Task: estimate the B3LYP-D4/C-PCM with no outer waters result for the [Ge(C6H5O)(OH)5]²⁻ dianion in the aqueous phase (octahedral, singlet, ligand bound by 1 phenolic O; ligand, in any protonation state: phenolate).
Answer: oxygen–hydrogen bond length for the most positive hydrogen 0.967 Å, vibrational zero-point energy 420.0 kJ mol⁻¹ and germanium coordination number (CN) 6